Simulation summary

Q: What does WC give for LiBaAs (P63/mmc)?
A: The hole mass (harmonic mean over directions) is 0.178 m_e.

Task: estimate the evGW0@r2SCAN result for the rubidium tantalum fluoride RbTaF6 (Fm-3m) (uniaxially strained by +1% along [111]).
Answer: theoretical smallest direct gap 11.98 eV

Q: What does DFT-r2SCAN give for KZrF5 (Immm) (-1.5% biaxial strain in the (001) plane) (remark: without LO-TO splitting)?
A: The highest zone-center phonon frequency is 600 cm⁻¹.

Task: estimate the SevenNet-0 (machine-learned potential) result for the beryllium zinc cadmium sulfide Be2ZnCdS4 (Pc) (using the Be2ZnCdSe4 cell parameters) (remark: without LO-TO splitting).
Answer: highest zone-center phonon frequency 479 cm⁻¹

Task: estimate the DFT-r2SCAN result for the zinc tin fluoride ZnSnF6 (R-3).
Answer: density 4.659 g/cm³, mean distance to the nearest neighbour 1.980 Å and mean distance from the Zn site to its 6 nearest neighbours 2.019 Å

Q: What does DFT-PBEsol give for the hafnium vanadium phosphide HfV3P2 (I4mm) ((110)-plane biaxial strain: +1.5%) (remark: without LO-TO splitting)?
A: The highest zone-center phonon frequency is 404 cm⁻¹.

Q: What does AM05 give for the magnesium cadmium mercury sulfide Mg3CdHg2S6 (C2/m)?
A: The theoretical smallest direct gap is 1.931 eV.

Q: What does PET-MAD-S 1.6 (machine-learned potential) give for KPd2P2 (I4/mmm)?
A: The elastic constant C44 is 13.09 GPa, the Poisson's ratio (Hill average) is 0.241, the longitudinal speed of sound in a polycrystal is 3.421 km/s, the transverse speed of sound in a polycrystal is 1.998 km/s and the elastic Debye temperature is 238.2 K.

Task: estimate the HSE06+D3(BJ) result for InSbTe3 (R3m) (+4.5% shear strain between [1-100] and [0001]).
Answer: theoretical smallest direct gap 0.880 eV

Task: estimate the GAM result for intermetallic Zr2Ag3 (I4/mmm).
Answer: density of states within about 0.2 eV of the Fermi level 1.165 states/eV per atom, elastic constant C11 96.75 GPa, elastic constant C12 99.82 GPa, elastic constant C13 84.59 GPa, elastic constant C33 110.3 GPa and elastic constant C44 62.84 GPa

Task: estimate the mBJ result for CaAu2SiTe4 (I-42m).
Answer: hole mass (harmonic mean over directions) 0.405 m_e

Q: What does DFT-PBEsol give for ZrNbGa4 (F-43m)?
A: The highest zone-centre vibration of the computed cell is 323.5 cm⁻¹, the Poisson's ratio (Hill average) is 0.273, the longitudinal speed of sound in a polycrystal is 5.395 km/s, the transverse speed of sound in a polycrystal is 3.014 km/s and the elastic Debye temperature is 397.3 K.